Computed values

antifluorite Be$_2$B | PBEsol | total magnetic moment per atom 0.00 μ_B/atom
CaCrP$_2$O$_7$ (space group P2$_1$/c) | r2SCAN+U (remark: the magnetic order is undecided) | total magnetic moment per atom 0.00 μ_B/atom
KNb$_3$C$_2$S$_2$ (space group P6$_3$/mmc) | r2SCAN | total magnetic moment per atom 0.00 μ_B/atom
LiVFe$_2$Si$_2$ (space group P$\bar{3}$m1) | r2SCAN | total magnetic moment per atom 0.00 μ_B/atom
NaCuPt2O6 (space group Cmmm) | r2SCAN+U (remark: the magnetic order is undecided) | total magnetic moment per atom 0.18 μ_B/atom
Ga2Te (space group P41212) | r2SCANh | total magnetic moment per atom 0.00 μ_B/atom
HgF$_2$ (space group Fm$\bar{3}$m) | r2SCAN | total magnetic moment per atom 0.00 μ_B/atom
ErHf$_3$Ru$_4$ (space group Im$\bar{3}$m) | r2SCAN (remark: 4f moments left out) | total magnetic moment per atom 0.00 μ_B/atom
Li$_5$Sc$_4$TiIr$_4$TlSn$_5$ (space group I$\bar{4}$) | r2SCANh | total magnetic moment per atom 0.00 μ_B/atom
marcasite-type RuSb2 (space group Pnnm) | r2SCAN | total magnetic moment per atom 0.00 μ_B/atom
Ni3CdZn2Al12 (space group P4/mmm) | r2SCAN | total magnetic moment per atom 0.00 μ_B/atom
ScSbO$_4$ (space group I$\bar{4}$m2) | r2SCAN | total magnetic moment per atom 0.00 μ_B/atom
KNaHg$_2$Sb$_2$Te$_6$ (space group Pmn2$_1$) | r2SCANh | total magnetic moment per atom 0.00 μ_B/atom
TlBa$_2$NbO$_6$ (space group Fm$\bar{3}$m) | HSE06 | total magnetic moment per atom 0.00 μ_B/atom
Al$_5$C$_3$O (space group P6$_3$mc) | r2SCAN | total magnetic moment per atom 0.00 μ_B/atom
Hf2Ir (space group Fd-3m) | r2SCAN | total magnetic moment per atom 0.00 μ_B/atom
SrY2O4 (space group Pnma) | r2SCAN+rVV10 | total magnetic moment per atom 0.00 μ_B/atom
MnFeO3 (space group Ibca) | r2SCAN+U (remark: the magnetic order is undecided) | total magnetic moment per atom 0.00 μ_B/atom
Li$_8$Mg$_3$CdSi$_4$Te$_{16}$ (space group P$\bar{4}$) | r2SCAN | total magnetic moment per atom 0.00 μ_B/atom
KUS$_3$ (space group P6$_3$/mmc) | r2SCAN | total magnetic moment per atom 0.00 μ_B/atom
Ga$_4$GeTe$_4$ (space group I$\bar{4}$) | r2SCANh | total magnetic moment per atom 0.00 μ_B/atom
K$_4$Dy$_3$BiS$_8$ (space group R$\bar{3}$m) | r2SCAN (remark: 4f moments left out) | total magnetic moment per atom 0.00 μ_B/atom
NdCoC$_2$ (space group Cc) | r2SCAN (remark: 4f moments left out; the magnetic order is undecided) | total magnetic moment per atom 0.00 μ_B/atom
Ti$_2$Mo$_2$C$_3$ (space group C2/m) | r2SCAN | total magnetic moment per atom 0.00 μ_B/atom